Computed values

Q: What does DD-PBE0 on HSE06 geometries give for the V_Ga-Sn_Ga complex in zincblende GaAs (space group No. 216) (charge 0, spin 1, about Cs symmetry, nucleus: As with 4 Ga at 2.45 to 2.47 Å, 7.87 Å from the atom with the most spin, mean of 2 alike) (remark: probably depends on the cell's size)?
A: The ⁷⁵As nuclear quadrupole coupling constant is 14.2 MHz and the atomic spin population (Voronoi partitioning) is 0.041 electrons.